{"compound": "HfRh", "space_group": "Pm-3m", "method": "r2SCAN", "wavelength of the dip in reflectivity [nm]": 530, "reflectance at the local minimum of the reflection spectrum [%]": 25}
{"compound": "TiAgB", "space_group": "R-3m", "method": "r2SCAN", "wavelength of the dip in reflectivity [nm]": 450, "reflectance at the local minimum of the reflection spectrum [%]": 38}
{"compound": "Ba4Bi3O10", "space_group": "I4/mmm", "method": "r2SCAN", "wavelength of the dip in reflectivity [nm]": 680, "reflectance at the local minimum of the reflection spectrum [%]": 1}
{"compound": "Y2AgGa3", "space_group": "P3m1", "method": "r2SCAN", "wavelength of the dip in reflectivity [nm]": 740, "reflectance at the local minimum of the reflection spectrum [%]": 51}
{"compound": "Sr3Au2Sn7", "space_group": "P2/m", "method": "r2SCAN", "wavelength of the dip in reflectivity [nm]": 400, "reflectance at the local minimum of the reflection spectrum [%]": 53}
{"compound": "ScPdB4", "space_group": "Pbam", "method": "r2SCAN", "wavelength of the dip in reflectivity [nm]": 570, "reflectance at the local minimum of the reflection spectrum [%]": 41}
{"compound": "Ba2PtBiN", "space_group": "P4/mmm", "method": "r2SCAN+rVV10", "wavelength of the dip in reflectivity [nm]": 480, "reflectance at the local minimum of the reflection spectrum [%]": 35}
{"compound": "FePd2", "space_group": "I4/mmm", "method": "r2SCAN", "wavelength of the dip in reflectivity [nm]": 700, "reflectance at the local minimum of the reflection spectrum [%]": 57}
{"compound": "Ti3PdN", "space_group": "I4/mcm", "method": "r2SCAN", "wavelength of the dip in reflectivity [nm]": 560, "reflectance at the local minimum of the reflection spectrum [%]": 46}
{"compound": "YTe2", "space_group": "Immm", "method": "r2SCAN+rVV10", "wavelength of the dip in reflectivity [nm]": 500, "reflectance at the local minimum of the reflection spectrum [%]": 23}
{"compound": "ScNbRuRh", "space_group": "F-43m", "method": "r2SCAN", "wavelength of the dip in reflectivity [nm]": 480, "reflectance at the local minimum of the reflection spectrum [%]": 48}
{"compound": "Ca2Cu4Si3P", "space_group": "P4mm", "method": "r2SCAN", "wavelength of the dip in reflectivity [nm]": 520, "reflectance at the local minimum of the reflection spectrum [%]": 38}